## methylated amorphous SiO2 with 2.8 Si-CH3/nm² and 1.4 OH/nm² (model of SiOCH), reaction Ru(cymene)(chd) → Ru(cymene)* + chd (Ru(cymene)(chd) = (1,3-cyclohexadiene)(p-cymene)ruthenium), 1.45 nm² surface unit cell
r²SCAN+rVV10 results
remark: one patch of a glass that a learned potential made; the slab may have a lower form
lower limit of the transition-state imaginary frequency: 62 cm^-1

## Si(111), with one H on each top Si atom, etch step (*Si)GeH2F → *SiF + GeH2(g) (GeH2 leaving), 1.15 nm² cell
r²SCAN+rVV10 results
remark: the saddle covers only part of the step; so low a frequency is only rough
lower limit of the transition-state imaginary vibrational frequency: 114 cm^-1

## Si0.5Ge0.5(100) with Si–OH and Ge–H on every dimer, alternating between the two sides of the row, etch step (*Ge)(*GeH)(*Si)Si(OH) + HF(g) + H2O(g) → (*Ge)(*GeH)(*Si)SiF + H2O(g) + H2O(g) (HF replacing OH, with H2O as the proton's relay), central Si, starting bonds to O/Si/Ge/Ge = 1.66/2.36/2.40/2.47 Å, dissociation of the 1.66 Å bond, 1.22 nm² per cell
r²SCAN+rVV10 results
remark: one random arrangement of the alloy; the saddle covers only part of the step; so low a frequency is only rough
lower limit of the transition-state imaginary vibrational frequency: 104 cm^-1

## amorphous WO3, OH coverage 4.1 nm⁻² (native WOx model), reaction Ru(dmpd)2 → C14H21Ru* + H* (by C-H scission; Ru(dmpd)2 = bis(2,4-dimethylpentadienyl)ruthenium), 1.46 nm² surface unit cell
r²SCAN+rVV10 results
remark: an unconfirmed saddle; one patch of a glass that a learned potential made
lower limit of the transition-state imaginary frequency: 1371 cm^-1

## H-terminated Ge(110) (one H per surface Ge atom), etch step (*Ge)(*GeH)2GeF + HF(g) + HF(g) → (*Ge)(*GeH)GeF2 + *GeH2 + HF(g) (HF breaking the Ge-Ge chain bond, with a second HF as the proton's relay), 1.36 nm² supercell
r²SCAN+rVV10 results
lower limit of the transition-state imaginary vibrational frequency: 877 cm^-1

## Co(0001) (clean surface), reaction C6H6N* + H2 → aniline + H* at a full inhibitor layer of aniline (bound by aniline → C6H6N* + ½ H2; 2.0 per nm²), 1.47 nm² surface unit cell
r²SCAN+rVV10 results
lower limit of the transition-state imaginary frequency: 891 cm^-1
ZPE contribution to the energy of the transition state measured from the separated reactants: 0.09 eV

## a-InGaZnO4 surface, OH coverage 6.9 nm⁻², reaction O-AlEt2* + H2O → O-AlEt(OH)* + C2H6 (co-reactant's ligand exchange; following O-H* + AlEt3 → O-AlEt2* + C2H6; the grafted Al is bonded to one O and one OH of the surface), surface cell area 1.16 nm²
r²SCAN+rVV10 results
remark: one patch of a glass that a learned potential made; the reference surface relaxed to a lower form
lower limit of the transition-state imaginary frequency: 944 cm^-1

## GaN(10-10) with all top-layer Ga and N atoms singly terminated by OH and H, respectively, etch step *Ga + *OH + HCl(g) + H2O(g) → *Ga-Cl + H2O(g) + H2O(g) (HCl turning OH into H2O, with H2O as the proton's relay), 0.99 nm² supercell
r²SCAN+rVV10 results
remark: so low a frequency is only rough
lower limit of the transition-state imaginary vibrational frequency: 86 cm^-1